According to r2SCAN-D4//PBE0-D3(BJ), the gas-phase reaction YI → Y + I (remark: not checked against measurements) has a bond dissociation enthalpy at 298 K of 355.4 kJ mol⁻¹. At the rev-vdW-DF2 level, CH3C(CH2)(O)C(CH2)CH2 on Ru(10-11) shows a q_ads (Bader) of -1.05 e, an adsorbate-induced work function change, one adsorbate per 0.93 nm² of -0.88 eV and a maximum harmonic vibrational wavenumber of the adsorbate of 3061 1/cm.